Computed values

Compound, Space group, System, Functional, V/N [Å³/atom]
MgZn2O3, I-4m2, -1% biaxial strain parallel to (001), MS1, 12.0